DFT results

surface reaction CH₃CH₂CHCH₂_ads → CH₃CHCHCH₂_ads + H_ads on single-crystal Ir(111); harmonic transition-state theory on r²SCAN+rVV10//rev-vdW-DF2 (remark: the same calculation in rev-vdW-DF2 missed its lab check on barriers); log10 of the forward rate constant in s⁻¹ (200 °C) 10.2; log10 of the forward rate constant in s⁻¹ (300 °C) 10.6; log10 of the forward rate constant in s⁻¹ (400 °C) 11.0; log10 of the backward rate constant in s⁻¹ (300 °C, per site at unit coverages) 4.2; log10 of the reaction probability per collision from the gas (300 °C) 0.0
an O vacancy in amorphous In-Ga-Zn oxide (In:Ga:Zn = 2:1:1), 171-atom sample no. 6; r²SCAN + transition-state theory (remark: a learned potential made the glass; not checked against measurements); log10 of the defect's diffusivity in cm²/s (charge +2, at 100 °C) -16.7; log10 of the defect's diffusivity in cm²/s (charge +2, at 200 °C) -13.7; log10 of the defect's diffusivity in cm²/s (charge +2, at 300 °C) -11.8; log10 of the defect's diffusivity in cm²/s (charge +2, at 400 °C) -10.4